{"formula": "c-Si", "case": "C on a lattice site adjacent to Sb on a lattice site, overall spin moment 1 μB when the defect charge is 0, 0 μB when it is -1", "xc": "HISS", "remark": "from an extrapolated curve; such barriers missed their lab check, and real ones can be far lower", "hole capture barrier E_b (classical, CCD, initial charge state q = -1) [eV]": 2.43}
{"formula": "hexagonal La2O3", "case": "C on the La site, spin-polarized, total moment 3 μB at charge state +4 and 2 μB at charge state +3, not the lowest-energy structure but a metastable one at charge state +3", "xc": "HISS", "remark": "it has rearranged away from the named sites; the same atoms are lower as another defect; the spin is unsure; the host also self-traps holes; such barriers missed their lab check, and real ones can be far lower", "hole capture barrier E_b (classical, CCD, initial charge state q = +3) [eV]": 0.02, "nonradiative hole capture barrier in the Marcus approximation, charge state +3 before capture [eV]": 0.02}
{"formula": "beta-N4Si3", "case": "Hf on the Si site adjacent to interstitial O, spin-polarized, total moment 1 μB at charge state -1 and 0 μB at charge state -2, not the lowest-energy structure but a metastable one at charge state -2", "xc": "DD-r2SCAN", "remark": "one charge is never the lowest (negative U); such barriers missed their lab check, and real ones can be far lower", "classical barrier for electron capture at charge state -1 (configuration-coordinate diagram) [eV]": 0.81, "activation barrier for capture of an electron at charge -1, Marcus model [eV]": 1.17, "nonradiative hole capture barrier in the Marcus approximation, charge state -2 before capture [eV]": 0.36}
{"formula": "monoclinic O2Zr", "case": "Zn on the Zr site, overall spin moment 0 μB when the defect charge is 0, 1 μB when it is -1", "xc": "HISS", "remark": "one charge is never the lowest (negative U); one vibration describes it poorly; from an extrapolated curve; such barriers missed their lab check, and real ones can be far lower", "classical barrier for electron capture at charge state 0 (configuration-coordinate diagram) [eV]": 0.05, "activation barrier for capture of an electron at charge 0, Marcus model [eV]": 0.01}
{"formula": "m-HfO2", "case": "N on the O site adjacent to N on the O site, at O sites with 3 Hf neighbors (average 2.08 Å) and 3 Hf neighbors (average 2.08 Å), spin moment 2 μB in the +2 charge state and 1 μB in the +1 charge state", "xc": "r2SCAN meta-GGA", "remark": "the spin is unsure; the host also self-traps holes; such barriers missed their lab check, and real ones can be far lower", "hole capture barrier E_b (classical, CCD, initial charge state q = +1) [eV]": 0.09, "nonradiative hole capture barrier in the Marcus approximation, charge state +1 before capture [eV]": 0.08}
{"formula": "cubic MgO", "sg": "Fm-3m, No. 225", "case": "Ge on the Mg site, overall spin moment 0 μB when the defect charge is +2, 1 μB when it is +1", "xc": "HSE06 hybrid DFT", "remark": "one charge is never the lowest (negative U); such barriers missed their lab check, and real ones can be far lower", "hole capture barrier E_b (classical, CCD, initial charge state q = +1) [eV]": 0.93}
{"formula": "monoclinic Ga2O3", "case": "Fe on the Ga site adjacent to interstitial H, Ga site with O coordination number 6 and average bond distance 2.00 Å, supercell moment 5 μB for charge +1, 4 μB for charge 0, metastable atomic arrangement for charge +1", "xc": "HSE06 hybrid DFT", "remark": "such barriers missed their lab check, and real ones can be far lower", "classical barrier for electron capture at charge state +1 (configuration-coordinate diagram) [eV]": 0.01, "activation barrier for capture of an electron at charge +1, Marcus model [eV]": 0.01}
{"formula": "HfO4Zr", "sg": "Pc, No. 7", "case": "Mg on the Hf site adjacent to an O vacancy defect, at an O site coordinated by 2 Hf and 1 Zr (mean distance 2.11 Å), magnetic moment 1 μB in charge state -1 and 0 μB in charge state -2, metastable configuration in charge state -2", "xc": "HSE06 hybrid DFT", "remark": "such barriers missed their lab check, and real ones can be far lower", "classical barrier for electron capture at charge state -1 (configuration-coordinate diagram) [eV]": 0.00, "activation barrier for capture of an electron at charge -1, Marcus model [eV]": 0.00}
{"formula": "zinc-blende CdTe", "sg": "F-43m", "case": "vacancy of Cd, net spin 1 μB at charge -1 and 0 μB at charge -2", "xc": "DD-r2SCAN", "remark": "one charge is never the lowest (negative U); such barriers missed their lab check, and real ones can be far lower", "classical barrier for electron capture at charge state -1 (configuration-coordinate diagram) [eV]": 0.53}
{"formula": "wurtzite GaN", "sg": "P6_3mc, No. 186", "case": "Al on the Ga site adjacent to a Ga vacancy defect, overall spin moment 1 μB when the defect charge is -2, 0 μB when it is -3", "xc": "DD-r2SCAN", "remark": "from an extrapolated curve; such barriers missed their lab check, and real ones can be far lower", "hole capture barrier E_b (classical, CCD, initial charge state q = -3) [eV]": 1.91}
{"formula": "h-BN", "case": "Be on the B site, overall spin moment 1 μB when the defect charge is 0, 0 μB when it is -1", "xc": "r2SCAN meta-GGA", "remark": "from an extrapolated curve; such barriers missed their lab check, and real ones can be far lower", "hole capture barrier E_b (classical, CCD, initial charge state q = -1) [eV]": 0.15}
{"formula": "α-Al2O3", "case": "Te on the O site, spin-polarized, total moment 1 μB at charge state +3 and 0 μB at charge state +2, not the lowest-energy structure but a metastable one at charge state +3", "xc": "HISS", "remark": "one charge is never the lowest (negative U); such barriers missed their lab check, and real ones can be far lower", "hole capture barrier E_b (classical, CCD, initial charge state q = +2) [eV]": 0.40, "nonradiative hole capture barrier in the Marcus approximation, charge state +2 before capture [eV]": 0.25}